Calculated properties

| crystal | symmetry | method | density of states at the Fermi level [per eV per atom] |
|---|---|---|---|
| hexagonal Ba5Al5Sb | P-6m2, hexagonal | r2SCAN | 0.19 |